Computed values

We ran DFT-PBEsol on randomly placed Nb atoms on Rh sites in Rh (space group Fm-3m) (5.8 per 100 lattice sites) and found that its typical Nb–Nb nearest-neighbor distance is 3.46 Å, its typical d_NN(Nb→Rh) is 2.64 Å and its typical Rh–Rh nearest-neighbor distance is 2.65 Å.